Computed values

According to r2SCAN meta-GGA, La$_5$Au$_4$Zn (P4/mmm, tetragonal) has a shortest La–Au distance of 3.25 angstrom and a shortest La–Zn distance of 3.25 angstrom.
At the r2SCAN meta-GGA level, Al2MoO4(TeO3)2 (Pnma) shows a shortest Mo–O distance of 1.72 angstrom, a shortest Al–O distance of 1.86 angstrom and a shortest Te–O distance of 1.87 angstrom.